Simulation summary

SiO<sub>2</sub>(101) (α-cristobalite, 4.9 single silanols/nm²), gain peak (mostly the O-H stretch of hydrogen-bonded OH bonded to Si) in the infrared difference spectrum (after less before, reacting groups only, field normal to the surface, 20 cm-1 line width) of the step O-H* + SiMe3(NEt2) → O-SiMe2(NEt2)* + CH4, 1.6 nm² surface cell; r2SCAN+rVV10 (remark: such values missed their lab check in r2SCAN+rVV10; the product may have lower forms); harmonic wavenumber 2492 cm-1